Computed values

| compound | space group | system | theory | remark | log10 of the vacancy concentration per host atom required to trap 50% of the I at 100 °C | log10 of the vacancy concentration per host atom required to trap 50% of the I at 400 °C | log10 of the vacancy concentration per host atom required to trap 50% of the I at 800 °C |
|---|---|---|---|---|---|---|---|
| titanium nitride (TiN) | Fm-3m | V_N–I complex | PBEsol on rescaled r²SCAN geometries | not checked against measurements; the small cell strains the interstitial, raising its energy; the small cell strains the trapped impurity, raising its energy | -83.6 | -45.9 | -28.5 |